Computed values

Compound, Case, Theory, Remark, "Binding energy of the Mo 3d5/2 photoemission line (zero at the Fermi level, calibrated using one measured line) [eV]", Binding energy offset of the molybdenum 3d5/2 photoemission peak from the substrate's own peak [eV]
bare Mo(110), "surface Mo atom (bonded to 10 Mo, and to C and Al of the adsorbate; 0.2 Å above the adsorbate-free surface's top heavy atom) beside the adsorbed product of the step AlMe3 → AlMe2* + Me*, coverage 0.89 per nm²", RPBE ΔSCF on r2SCAN+rVV10 geometries, "its lab check passed, but had no case like this; the product may have lower forms", 227.90, 0.01